DFT results

learned potential, on a structure that it relaxed and DFT didn't gives the (10-14) surface of ScTiP2 (R-3m) (slab: large) a MLIP adsorption energy of H (MLIP-relaxed structure, no DFT relaxation) of 0.67 eV, a CO adsorption energy from a machine learning potential (structure relaxed with that potential, not DFT) of -0.69 eV and a MLIP adsorption energy of H relative to that of CO (MLIP-relaxed structure, no DFT relaxation) of 1.36 eV.